Compound, Case, Functional, Remark, Result
gas-phase reaction Cd(OEt)2 → Cd(OEt) + OEt, -, r²SCAN-D4//PBE0-D3(BJ), not checked against measurements, bond dissociation enthalpy at 298 K 256.2 kJ/mol
gas-phase reaction GaBr3(PMe3) → GaBr3 + PMe3, -, PBE0-D3(BJ), this method missed its lab check, bond dissociation enthalpy at 298 K 154.2 kJ/mol; reaction entropy at 298 K and 1 bar 161 J/(mol K)
the gas-phase reaction Ni(C2H4)(CO)3 → Ni(CO)3 + C2H4, -, ωB97M(2)//PBE0-D3(BJ), this method missed its lab check, bond dissociation enthalpy at 298 K 112.3 kJ/mol
gas-phase reaction Ti(NMe2)3(OCH2CF3) → Ti(NMe2)3 + OCH2CF3, -, ωB97M(2)//PBE0-D3(BJ), not checked against measurements, bond dissociation enthalpy at 298 K 468.1 kJ/mol
the gas-phase reaction TiF4(OMe2) → TiF4 + Me2O, -, ωB97M-V//PBE0-D3(BJ), not checked against measurements, bond dissociation enthalpy at 298 K 61.5 kJ/mol; Gibbs energy of reaction at 298 K and 1 bar 19 kJ/mol; Gibbs energy of reaction at 500 K and 1 bar -12 kJ/mol; Gibbs energy of reaction at 700 K and 1 bar -41 kJ/mol
gas-phase reaction Pt(EtCp)Me3 → PtMe3 + EtCp, -, r²SCAN-D4//PBE0-D3(BJ), not checked against measurements, bond dissociation enthalpy at 298 K 277.3 kJ/mol
gas-phase reaction AlHCl2 → AlHCl + Cl, -, ωB97M(2)//PBE0-D3(BJ), not checked against measurements, bond dissociation enthalpy at 298 K 492.8 kJ/mol
the gas-phase reaction TaCl4(Me-amd) → TaCl3(Me-amd) + Cl, "Me-amd: N,N'-dimethylacetamidinato", ωB97M(2)//PBE0-D3(BJ), -, bond dissociation enthalpy at 298 K 377.5 kJ/mol
gas-phase reaction GaMe2(NC4H8) → GaMe2 + NC4H8, NC4H8: pyrrolidino, r²SCAN-D4//PBE0-D3(BJ), not checked against measurements, bond dissociation enthalpy at 298 K 301.9 kJ/mol
gas-phase reaction ScCp2Br → ScCp2 + Br, -, r²SCAN-D4//PBE0-D3(BJ), not checked against measurements, bond dissociation enthalpy at 298 K 428.7 kJ/mol
gas-phase reaction Ti(NEt2)(OMe)3 → Ti(OMe)3 + NEt2, -, PBE0-D3(BJ), not checked against measurements, bond dissociation enthalpy at 298 K 276.9 kJ/mol; reaction entropy at 298 K and 1 bar 220 J/(mol K)
gas-phase reaction Ti(CF3)(OMe)3 → Ti(OMe)3 + CF3, -, CCSD(T)//PBE0-D3(BJ), -, bond dissociation enthalpy at 298 K 262.1 kJ/mol